- intermetallic ErTl (No. 63): anisotropic Eliashberg theory in r²SCAN anisotropic Migdal–Eliashberg critical temperature T_c calculated with r²SCAN 0.4 K